W2ZrS5Te [Cm, monoclinic] by rev-vdW-DF2 → average volume per atom 20.8 Å^3/atom
C6H6AlIO2 [P-1, triclinic], at 2 GPa by HSE06+D3 (remark: doubtful) → effective mass of electrons 2.57 m0
TlBiF6 [R-3, rhombohedral] by HSE06 (remark: doubtful: it includes the strain energy of another functional's geometry) → ΔHf -1.95 eV per atom
beta-tetrathiafulvalene (C6H4S4), at 0.5 GPa by HSE12 (remark: doubtful) → effective mass of electrons 2.21 m0